r2SCAN gives BaThN2 (P63/mmc, no. 194) a V/N of 19.6 Å³/atom.
r2SCAN predicts that Sc5Te4 (I4/m, no. 87) (no spin) has a V/N of 27.3 Å³/atom.